r²SCAN gives Si-site Ta at the symmetric tilt grain boundary with (112) boundary plane and [1$\bar{1}$0] tilt axis in C11b MoSi$_2$ (substituting for Si 2.8 Å from the boundary plane, one solute atom per 0.82 nm²) (remark: not checked against measurements) a solute segregation energy, referenced to a substitutional site in bulk MoSi$_2$ (negative values favour segregation) of -0.85 eV.
r²SCAN gives substitutional Cl on Mo sites at the MoSi$_2$(110)/TiN(111) interface (tetragonal MoSi$_2$, N-terminated TiN) (one solute atom per 0.71 nm², matched at 4:9 surface cells, rotated by 0.1°, TiN strained by 0.9% and 0.6%) (remark: not checked against measurements; an idealized interface, with no sites tried inside the TiN; the solute relaxes over 1 Å off that site) a segregation energy at the most stable site, relative to a substitutional site in bulk MoSi$_2$ (negative = favorable segregation) of -5.00 eV.
r²SCAN gives S substituting for Si at the coincidence interface of tetragonal MoSi2(110) with β-Si3N4(0001) (substituting for Si 3.4 Å from the interface plane, one solute atom per 0.53 nm², matched at 3:1 surface cells, rotated by 29.9°, Si3N4 strained by 3.1% and 2.8%) (remark: not checked against measurements; an idealized interface, with no sites tried inside the Si3N4) a solute segregation energy, referenced to a substitutional site in bulk MoSi$_2$ (negative values favour segregation) of -1.61 eV.
r²SCAN gives Si substituting for Mo at the coincidence interface of tetragonal MoSi2(110) with Si-terminated 3C-SiC(111) (substituting for Mo 1.4 Å from the interface plane, one antisite atom per 0.71 nm², matched at 4:9 surface cells, rotated by 0.1°, SiC strained by -2% and -2.3%) (remark: not checked against measurements; an idealized interface, with no sites tried inside the SiC) a solute segregation energy, referenced to a substitutional site in bulk MoSi$_2$ (negative values favour segregation) of -2.56 eV.